Calculations on TmRuSi (001) (space group P4/nmm, No. 129) with PET-MAD, on a structure that it relaxed and DFT didn't yield a ΔE_ads of H* (MLFF energy, MLFF-optimised geometry) of -0.36 eV, an OH adsorption energy from relaxation with a machine-learned potential of -2.01 eV and an adsorption energy difference E_ads(H) − E_ads(OH) from MLIP relaxations of 1.65 eV.
Calculations on ZrSnO4 (space group P2/c) with r2SCAN+rVV10 yield a ρ_calc of 6.26 g/cm³, an E_compound − E_competing phases of 43 meV/atom and a cohesion energy of 6.31 eV atom⁻¹.
Calculations on Cu2P2Cl (space group P21/c) with hybrid DFT (HSE06) yield a calculated minimum direct energy gap of 2.16 eV.
Calculations on KCu4Te3 (space group P4/mmm, No. 123) with r2SCAN+rVV10 yield a mean atomic volume of 23 A^3/atom.
Calculations on Hf2NiGa8 (space group P4/mmm, No. 123) with DFT (r2SCAN) yield a mean atomic volume of 16 A^3/atom.
With DFT (r2SCAN), we obtain for RaSrO2 (space group P63/mmc, No. 194) a mean atomic volume of 20 A^3/atom.
Calculations on Si with 5% Ge, doped with 10^19.02 cm⁻³ Ga, grown at 700 °C with 10^0 bar of hydrogen with VASP (PBEsol with hybrid band edges) yield a log10 of the hole concentration in cm⁻³ of 19.02, an acceptor ionisation energy of 0.0413 eV, a log10 of the number of compensating elementary charges per cm³ of 13.37 and a chemical-potential supersaturation of 0.00487 eV.
With r2SCAN+D4, we obtain for MoS3Cl (space group C2, No. 5) a calculated E_gap of 0.8 eV.
With r2SCAN+U ΔSCF, scaled to measurement, we obtain for K4NaAlO4 (space group I222) an estimated lowest Eu²⁺ 4f→5d absorption energy of 1.49 eV.
With our DFT code (PBEsol), we obtain for Si: the Si(001) surface with 3 O added, structure 285c70 an E − E_initial of -4.14 eV.
With DFT (r2SCAN), we obtain for Y6Cu16Al7 (space group Fm-3m, No. 225) a ρ_calc of 6.26 g/cm³, an E_compound − E_competing phases of -3 meV/atom, a cohesion energy of 4.26 eV atom⁻¹ and a N(EF) of 0.48 per eV per atom.
With DFT (r2SCAN), we obtain for LaMo3B3 (221) (space group Pm-3n, No. 223) (remark: perhaps lowered by a distortion) a γ_surf of 1.2 J/m^2.
Calculations on Ca3Mg4Si4 (space group Immm, No. 71) with DFT (r2SCAN) yield an E_compound − E_competing phases of 16 meV/atom and a N(EF) of 0.11 per eV per atom.
With DFT (r2SCAN), we obtain for Pb4PtTi3O12 (space group R3c) a mean atomic volume of 12 A^3/atom.
With r2SCAN solubility by mass action in a pair-diffusion simulation, we obtain for 30 nm Si layer doped with 1×10²¹ cm⁻³ As on a substrate doped with 1×10¹⁷ cm⁻³ B after annealing at 1250 °C for 0.0045 s with 2 times the interstitial concentration an activated dopant concentration at the surface of 21.3 10¹⁹ cm⁻³.
With DFT (r2SCAN), we obtain for K4MoO5 (space group P-1, No. 2) a hole self-trapping energy of 1.02 eV and a hole polaron level depth (ε_pol − E_VBM) of 2.51 eV.
With HSE (25% exact exchange in Si, 33% in Ge) defect energies with mass action, we obtain for In-doped Si (10^17.15 cm⁻³) grown at 1050 °C (remark: in holes, at the solubility limit) a log10 of the doping limit per cubic centimeter of 16.74.
Calculations on Cs2BiF5 (space group Cmcm) with DFT (r2SCAN) yield a ρ_calc of 5.39 g/cm³, an E_compound − E_competing phases of -2 meV/atom and a cohesion energy of 3.82 eV atom⁻¹.
Calculations on the (10-11) surface of SmLu2Pd2 (space group R-3) with RPBE (remark: on (10−11), nearest to Lu) yield an E_ads(dissociated H2, adjacent fragments, RPBE) of -0.98 eV.
Calculations on RaAgAs (space group P63/mmc, No. 194) with r2SCAN+rVV10 yield a ΔHf of -0.8 eV atom⁻¹.
With our DFT code (r2SCAN), we obtain for the cation-first MgZnSe2/Ga3InAs4 interface with Ga3InAs4 under +0% strain (remark: positive if it keeps its carrier in the second material) a VBO of 1.54 eV and a conduction band offset (CBO) of 0.312 eV.
Calculations on Be4Al5B11O28 (space group P1) with DFT (r2SCAN) yield a ΔHf of -2.8 eV atom⁻¹.
With RPBE, we obtain for ScMo2CN2 (0001) (space group P63/mmc, No. 194) a RPBE-calculated carbon adsorption energy ΔE_C* of 3.64 eV.
With G0W0@r2SCAN, we obtain for MgTiF6 (space group R-3) a G0W0-corrected r2SCAN minimum direct band gap of 9.41 eV and an Eg,dir − Eg (G0W0 on r2SCAN) of 0.00 eV.
With DFT (PBE), we obtain for BaAg2Ge2 (112) (space group I4/mmm, No. 139) an electron work function of 3.7 eV.
With PBEsol against the same mixture, we obtain for LiBaHTe (space group P3m1) (compare: mixture) a PBEsol decomposition energy ΔE_decomp (compound minus competing-phase mixture) of -6 meV/atom.
Calculations on Pd4Pb5 (space group R-3m, No. 166) with DFT (r2SCAN) yield a magnetic moment of 0.0 μB/atom.
With DFT (r2SCAN), we obtain for ThRhPt (space group I4/mmm, No. 139) a ρ_calc of 14.33 g/cm³, a cohesion energy of 6.83 eV atom⁻¹ and a N(EF) of 0.547 per eV per atom.
Calculations on Sc2Hf (space group P-6m2) with DFT (r2SCAN) yield a magnetic moment of 0.0 μB/atom.
Calculations on Th2ZnSb2N2 (space group C2, No. 5) with DFT (r2SCAN) yield a ρ_calc of 8.59 g/cm³, a cohesion energy of 5.24 eV atom⁻¹ and a N(EF) of 0.063 per eV per atom.
With r2SCAN+rVV10, we obtain for the (211) surface of AlF3 (space group Pm-3m) (another cut) (remark: may be polar) a γ_surf of 2.8 J/m^2.
With DFT (r2SCAN), we obtain for Tl2Sn3O7 (space group P-1, No. 2) a magnetic moment of 0.0 μB/atom.